Calculated properties

r2SCAN+rVV10 gives an MFM capacitor at V = 0 (film: Pca21 Hf0.5Zr0.5O2 (001), both electrodes: W (110)) (8 cation planes thick, ordered alloy, bcc W strained to fit the film, abrupt single-domain model, polarization counted from cubic fluorite, with La in place of all the outermost cations and 1/2 O removed for each outermost cation at its top interface, polarized away from the top interface) (remark: not checked against measurements) a Δ(E_CBM − EF) at the top interface relative to the stoichiometric termination of 0.73 eV.